Calculated properties

formula  symmetry  theory  Hill shear modulus [GPa]  aggregate Young's modulus Y (VRH) [GPa]  elastic modulus C11 [GPa]  elastic modulus C12 [GPa]  elastic modulus C13 [GPa]  elastic modulus C33 [GPa]
hexagonal ordered Ni2In0.5Ga0.5  P-6m2, #187  MACE-MPA-0 (machine-learned potential)  36.64  101.5  234.6  162.3  66.72  273.3